First-principles data

Formula & Symmetry & Theory & Formation energy [eV per atom] \\
\hline
Fe5Ir & Cmmm & r2SCAN & -0.12 \\